DFT results

Y$_6$PtSe$_5$ in C2/m by r2SCAN → resistivity times mean free path along worst axis 78.5 ×10⁻¹⁶ Ω m²
Hf$_2$ZrIrAg$_2$Al$_3$ in Amm2 by r2SCAN → resistivity times mean free path along worst axis 23.0 ×10⁻¹⁶ Ω m²
Hf$_2$In in I4/mmm by r2SCAN → resistivity times mean free path along worst axis 16.9 ×10⁻¹⁶ Ω m²
AgCu$_2$GaTe$_4$ in I-42m by r2SCAN+rVV10 → resistivity times mean free path along worst axis 20.3 ×10⁻¹⁶ Ω m²
BaIrP in Cmce by r2SCAN → resistivity times mean free path along worst axis 79.5 ×10⁻¹⁶ Ω m²
Sc$_5$In$_2$Te$_2$ in Cmce by r2SCAN → resistivity times mean free path along worst axis 56.0 ×10⁻¹⁶ Ω m², spin polarisation of current 100 %
BaGaSn3 in I4mm by r2SCAN → resistivity times mean free path along worst axis 132 ×10⁻¹⁶ Ω m²
La$_5$ZnSn$_2$ in I4/mcm by r2SCAN → resistivity times mean free path along worst axis 36.1 ×10⁻¹⁶ Ω m², spin polarisation of current 2 %
Zr6C4P in Cmcm by r2SCAN → resistivity times mean free path along worst axis 92.5 ×10⁻¹⁶ Ω m²
GdPdIn in P-62m by r2SCAN → resistivity times mean free path along worst axis 25.6 ×10⁻¹⁶ Ω m², spin polarisation of current -4 %
Ni$_6$SnSb in Pmm2 by r2SCAN → resistivity times mean free path along worst axis 14.9 ×10⁻¹⁶ Ω m²
BaMgZn2Ga2 in P-3m1 by r2SCAN → resistivity times mean free path along worst axis 20.3 ×10⁻¹⁶ Ω m²